Simulation summary

adsorbate-free W(100), one impact of a neutral 8 eV He atom, normally incident, aimed 1.27 Å from a top-layer W atom and 1.01 Å from one 1.5 Å deep, substrate temperature 0 K, depths relative to the highest substrate atom, negative above it by r2SCAN molecular dynamics (remark: one trajectory, not a mean) -> potential energy gain after 97.7 fs 0.26 eV
rutile cell of 8 TiO2 formula units with 2 Ti replaced with Y and 2 Li inserted interstitially, lowest arrangement found, stress-free, space group Ima2, the ideal rutile cell's axes a ≤ b by GGA-PBEsol (remark: not checked against measurements; functionals disagree on how polar it is; undoped rutile TiO2 comes out much too soft; includes local shifts around the defects) -> site-averaged Ti polar displacement δ_a 0.000 Å, b component of the average Ti polar displacement 0.000 Å, mean Ti polar displacement ⟨u_c⟩ 0.105 Å
elementary step CNH2* → CNH* + H* at the Al/Co-terminated (110) surface of CoAl by rev-vdW-DF2 -> breaking N-H bond distance at the TS 1.40 Å, modulus of the imaginary harmonic frequency of the transition structure on a rigid slab 1204 cm^-1, total net Bader charge of the adsorbed species in the TS geometry -0.76 e, change in forward activation energy on including zero-point energy -0.20 eV
amorphous InGaZnO4 cooled from the melt at 270 K/ps, O atom (bonded to 2 In and 1 Ga at 1.84 to 2.16 Å), non-defective cell, melt-quench realization 7 by HSE06 on r2SCAN geometries (remark: such values missed their lab check; a learned potential made the glass) -> electric quadrupole coupling constant C_Q of the O-17 nucleus 5.85 MHz
4H-carborundum, substitutional copper on the silicon site (Cu_Si), 4H polytype, neutral defect on the hexagonal Si site with 3 unpaired electrons by HSE (remark: from a small supercell, whose images affect the defect strongly) -> distance between Cu and its 3 nearest C neighbours 2.00 Å, longitudinal force constant Φ_L(Cu–C) for the 3 C atoms nearest to Cu 4.2 eV/Å², Cu–C distance (4th nearest C atom) 2.01 Å, spring constant along the line from copper to the 4th closest carbon atom 3.7 eV/Å²
aqueous conversion of [Pb(C3H4N2)(OH)(H2O)2]⁺ (distorted seesaw, singlet, ligand bound by 1 ring N, protonated at ring N) to [Pb(C3H4N2)(OH)(H2O)]⁺ (trigonal pyramidal, singlet, ligand bound by 1 ring N, protonated at ring N), balanced by liquid water; ligand, in any protonation state: pyrazole by r2SCAN-D4/SMD//B3LYP-D4 with no outer waters (remark: not checked against measurements) -> ΔG⦵ at 25 °C -0.8 kJ/mol
copper ditelluride in Pa-3, #205, r2SCAN-optimized geometry by GGA-PBEsol -> average Fermi velocity 4.50 ×10⁵ m/s
reaction AlH2(Me-amd)* → AlH(Me-amd)* + H* on Cu(111), Me-amd: N,N'-dimethylacetamidinate by harmonic transition-state theory on RPBE//rev-vdW-DF2 (remark: no saddle, as the path falls straight to the products; a reactant or product has no intact minimum) -> lg(k_rev/s⁻¹) at 300 °C, site-normalised, unit coverages 8.9
gas-phase dissociative ionization e⁻ + GeHMe3 → GeMe3⁺ + H + 2 e⁻ by PBE0-D3(BJ)//ωB97X-D3(BJ) (remark: not checked against measurements) -> minimum energy thermochemically required for the reaction at 0 K 9.76 eV
H diffusion into the stepped Mo(321) surface, 1.8 H atoms per nm², from the lowest-energy adsorption site to the lowest-energy subsurface site at depth ≤ 2.15 Å by rev-vdW-DF2 -> zero-point-exclusive overall barrier height 1.44 eV, change in the energy barrier on including zero-point energy 0.02 eV, frequency factor at 300 °C 6.8e+12 s⁻¹
dissociation of an isolated HONO molecule into NO2 and H⁻ upon capture of a free electron, parent molecule: nitrous acid by PBE0-D3(BJ)//ωB97X-D3(BJ) (remark: not checked against measurements) -> minimum energy thermochemically required for the reaction at 0 K 2.45 eV
porous organosilicate glass (SiCOH) with two methyl groups to three Si (modelled as Si27C18O45H54), one H2 molecule, at one cell's bottleneck, centred 1.94 Å from the nearest atom of the undisturbed glass, closest contact H to H 2.32 Å by r2SCAN on r2SCAN+rVV10 geometries (remark: not checked against measurements; the glass is a bond-switching model; one of the path's saddles is unconfirmed, so the barrier may be too low) -> permeation energy barrier ΔE_perm (top of the easiest pathway through the glass, with the free gas as zero) 0.07 eV, activation energy for diffusion, from the most stable site to the top of the easiest path through the glass 0.10 eV
SiI adsorbed on the Si-terminated TaSi2(10-12) surface by rev-vdW-DF2 (remark: this method missed its lab check) -> E_f [SiH4(g)/HI(g)/H2(g) reference] -1.69 eV
CaLiSi2 in Pnma, #62, r²SCAN meta-GGA geometry, axes labelled c, a, b from longest to shortest by r²SCAN -> average Fermi velocity 4.59 ×10⁵ m/s
indium monophosphide in F-43m, #216, stretched along [111] with all other stress components relaxed to a constant 8 GPa hydrostatic pressure, stress and strain in excess of their hydrostatic values by GGA-PBEsol -> σ_true at 1% tensile strain 1.14 GPa, σ_true at 2.5% tensile strain 2.89 GPa, σ_true at 5% tensile strain 5.92 GPa, σ_true at 7.5% tensile strain 9.00 GPa, σ_true at 10% tensile strain 12.0 GPa, σ_true at 12.5% tensile strain 14.9 GPa
2,4-pentanedione (enol tautomer) on bare Rh(111), not dissociated, surface concentration 1.01E14 cm-2 by vdW-DF2 (remark: the same calculation in r2SCAN+rVV10 missed its lab check) -> adsorption energy E_ads (negative = exothermic) -0.53 eV
aluminium nitride, substitutional germanium on the nitrogen site (Ge_N), charge 0, spin 1/2, about C1 symmetry, nucleus: Al with 3 N at 1.88 to 1.89 Å and 1 Ge at 2.26 Å, 2.26 Å from the atom with the most spin by PBEsol on HSE06 geometries -> ²⁷Al quadrupolar coupling constant 3.29 MHz, Voronoi atomic spin population ρ 0.009 electrons
S-substitutional As in freestanding ML 1T-PtS2 by r2SCAN+rVV10 + SOC (remark: such values missed their lab check) -> ε(0/+1) − E_v -0.13 eV, E_c − ε(0/+1) 2.15 eV, (+1/0) charge transition level relative to the vacuum level -6.73 eV, ε(−1/0) − E_v 0.96 eV, E_c − ε(−1/0) 1.06 eV, (0/-1) charge transition level relative to the vacuum level -5.64 eV
gaseous PtOCl2⁺, doublet, cation of: dichlorooxoplatinum by ωB97X-D3(BJ) -> harm. freq. (mode 1/6, ascending) 122 cm^-1, harm. freq. (mode 2/6, ascending) 145 cm^-1, harm. freq. (mode 3/6, ascending) 194 cm^-1, harm. freq. (mode 4/6, ascending) 466 cm^-1, harm. freq. (mode 5/6, ascending) 475 cm^-1, harm. freq. (mode 6/6, ascending) 947 cm^-1
bare Si(100), with buckled dimers (p(2×2)), N atom (bonded to 2 C and Si, and to Si of the surface; one of 2 alike) of intact adsorbed SiH2(NMe2)2, coverage 0.85 per nm² by r2SCAN ΔSCF on r2SCAN+rVV10 geometries (remark: its lab check passed, but had no case like this; partly dissociated, with a bond stretched by over 18%) -> N 1s core-electron binding energy (CEBE) from the adsorbate-free substrate's vacuum level on a scale anchored to one measured line 404.38 eV
initially bare (110)-oriented rutile TiO2 after replacement of 2.6 × 10¹⁴ O atoms/cm² with 2 Br per atom removed, reaction O(surface) + 2 HBr(g) → 2 Br(surface) + H2O(g), in-plane supercell area: 1.15 nm2 by rev-vdW-DF2//r2SCAN+rVV10 (remark: not checked against measurements; a rebuilt layer, which a real surface needn't reach; sensitive to the slab's thickness) -> integral reaction energy at this coverage, averaged from zero coverage -0.90 eV, ΔE_r averaged over the coverage interval starting at 1.7 nm⁻² and ending at this coverage -0.54 eV
one Al atom on a substrate-free 1T-SnS2 single layer with an isolated S vacancy in the upper atomic plane of S by RPBE on r2SCAN+rVV10 geometries (remark: not checked against measurements; may not be converged; a trap on the path costs more to leave; from below, a trap on the path costs more to leave; the highest hop lies on one face, not in the crossing) -> E_b(top→bottom) through the sheet, referenced to the landing site 0.70 eV, bottom-to-top penetration barrier (E_b) from the as-landed adsorbed state 2.59 eV
SiCl4 on CsCl-type RuSi(110) terminated by both Ru and Si by rev-vdW-DF2 -> change in zero-point vibrational energy (ZPVE) upon adsorption 0.01 eV, adsorbate net charge from Bader charge analysis -0.03 e, work function change upon adsorption at one adsorbate per 0.97 nm² -0.48 eV, highest unscaled harmonic adsorbate frequency ω_max 596 cm^-1
ordered Si0.5Ge0.5 in F-43m, #216, Ge PKA, E_PKA = 11.9 eV, single run, coordination 4 Si, 144-atom box, 0 K, recoil angle ≈3° to [-1-1-1] and 3° to a PKA-to-neighbor bond vector, impact parameter b = 0.1 Å for Si 2.4 Å ahead by r²SCAN (remark: not checked against measurements) -> maximum potential energy along the trajectory relative to the perfect crystal 9.87 eV